First-principles data

We ran PBE on Pb2TiSnO6 [Fm-3m, No. 225] and found that its minimum optical phonon frequency ω_min at the Γ point (imaginary modes negative) is -132.0 cm⁻¹, its ⟨ε∞⟩ is 7.102, its directionally averaged long-wavelength refractive index is 2.665 and its linear birefringence (e-ray index minus o-ray index) is 0.000.
When Ge2Al2Te5 [P-3m1] is calculated with rev-vdW-DF2, the volume is 27.2 Å³/atom.
When NbWC2 [Pmmm, No. 47] (under an applied pressure of 3 GPa) is calculated with LDA, the density of states N(E) averaged over approximately EF ± 0.2 eV is 0.493 states/eV per atom and the average Fermi velocity is 5.728 10⁵ m/s.
When AlGe2TaO6 [P4/mmm] is calculated with PBEsol, the average electron effective mass is 0.24 m₀.